Calculated properties

The (101̄2) surface of Ga₂ZnSc₃ in P3̄m1 was studied in DFT (r2SCAN), where its surface energy equals 1.6 J/m^2. The (010) surface of Ba2Sc2O5 in Ima2 was studied in r2SCAN+rVV10, where its surface energy equals 1.3 J/m^2. The (011̄2) surface of stillwellite-type BaBAsO₅ was studied in DFT (r2SCAN), where its surface energy equals 0.7 J/m^2. The (201̄) surface of Sn₈MgBa₁₅O₃₂ in Cm was studied in DFT (r2SCAN), where its surface energy equals 0.6 J/m^2. The (401̄) surface of Au₂NaSb₂ in C2/m was studied in r2SCAN+rVV10, where its surface energy equals 0.5 J/m^2. Within DFT (r2SCAN), the (010) surface of Ti₂PbO₆ in Pbcn is found to have a surface energy of 1.1 J/m^2. The (201) surface of strontium metatantalate in Pnma was studied in DFT (r2SCAN), where its surface energy equals 1.0 J/m^2. Within DFT (r2SCAN), the (213̄0) surface of Hg₃Ho in P6₃/mmc (remark: perhaps lowered by a distortion) is found to have a surface energy of 0.7 J/m^2. The (100) surface of o-hafnium dioxide in Pca2₁ was studied in DFT (r2SCAN), where its surface energy equals 1.7 J/m^2. Within r2SCAN+rVV10, the (111) surface of Sc₂CdSe₄ in Fd3̄m is found to have a surface energy of 0.8 J/m^2. Within r2SCAN+rVV10, the (100) surface of MnCd₃Hg₈Te₁₂ in P1 is found to have a surface energy of 0.3 J/m^2. Within DFT (r2SCAN), the (031) surface of Rh₅Ti₃ in Pbam is found to have a surface energy of 2.4 J/m^2. The (012) surface of RhTaGe in Pnma was studied in DFT (r2SCAN), where its surface energy equals 2.2 J/m^2. The (102) surface of AgPdTb₂ in P4/mmm was studied in DFT (r2SCAN), where its surface energy equals 1.0 J/m^2. Within DFT (r2SCAN), the (112̄2) surface of ZnZr₅Sb₃ in P6₃/mcm is found to have a surface energy of 1.5 J/m^2. Within r2SCAN+rVV10, the (311) surface of spinel Sc₂MgTe₄ is found to have a surface energy of 0.6 J/m^2. Within DFT (r2SCAN), the (110) surface of V2IrB2 in Pnnm is found to have a surface energy of 3.2 J/m^2. Within DFT (r2SCAN), the (21̄0) surface of Zn₈Ge₄Si₄SbP₁₅ in P1 is found to have a surface energy of 0.9 J/m^2. The (101̄0) surface of Rh₃Sb₂ in P6̄m2 was studied in DFT (r2SCAN), where its surface energy equals 1.1 J/m^2. The (011) surface of SnHPO4 in P21/c was studied in r2SCAN+rVV10, where its surface energy equals 0.3 J/m^2. Within DFT (r2SCAN), the (10-2) surface of AuRuTe4 in P2/m is found to have a surface energy of 0.5 J/m^2. Within DFT (r2SCAN), the (110) surface of L21 GaHfPd₂ is found to have a surface energy of 1.5 J/m^2. Within DFT (r2SCAN), the (0001) surface of Mn3TeO6 in R-3 is found to have a surface energy of 0.7 J/m^2. Within DFT-PBEsol, the (331) surface of Pt₇Ge in Fm3̄m is found to have a surface energy of 1.8 J/m^2. The (211) surface of zirconium dodecaboride in Fm3̄m was studied in r2SCAN+rVV10, where its surface energy equals 3.3 J/m^2. Within DFT (r2SCAN), the (100) surface of Ca2MnPd7P3 in I-4m2 is found to have a surface energy of 1.3 J/m^2. The (201) surface of UB4 in P4/mbm was studied in DFT (r2SCAN), where its surface energy equals 2.2 J/m^2. The (100) surface of Tb3Ni6Al2 in Im-3m (no spin) was studied in DFT (r2SCAN), where its surface energy equals 1.6 J/m^2. Within DFT (r2SCAN), the (010) surface of PtBiAgS₂ in Cmc2₁ is found to have a surface energy of 0.4 J/m^2. The (101) surface of PtZrSi in Pnma was studied in DFT-PBEsol, where its surface energy equals 2.3 J/m^2. The (113) surface of CuZrSiAs in P4/nmm was studied in r2SCAN+rVV10, where its surface energy equals 1.8 J/m^2. Within r2SCAN+rVV10, the (111) surface of A15 OsMo₃ in Pm3̄n is found to have a surface energy of 3.6 J/m^2.